* TaWMo2N4 in C2, neutral Ta-on-Mo antisite (site 2 of 2), 24-atom cell, from the pure elements: PBEsol formation energy -1.73 eV
* K3LaF6 in C2/m, monoclinic: r²SCAN mean electron effective mass 0.61 m_e
* Zr2V2MoIr in Cmcm, orthorhombic: PBEsol volume 16.5 Å³/atom
* GaB3N3P in P3m1, (11-20) surface, 4.3 Å film: r²SCAN calculated band gap 0.79 eV
* Ga3B2NP4 in R3m, rhombohedral, (11-20)-oriented surface, 6.9 Å film: optPBE-vdW (remark: doubtful: it includes the strain energy of another functional's geometry) surface energy 0.74 J/m2
* CsK3Na4Se2Te2 in I4mm: PBEsol mean electron effective mass 0.23 m_e
* Zr4PdAg in P4/mmm, tetragonal: r²SCAN density of states within about 0.2 eV of the Fermi level 0.494 states/eV per atom
* CaNiN in P42/mmc, tetragonal, C_{N} defect, 1 in 8: HSE06 density of states within about 0.4 eV of the Fermi level 0.337 states/eV per atom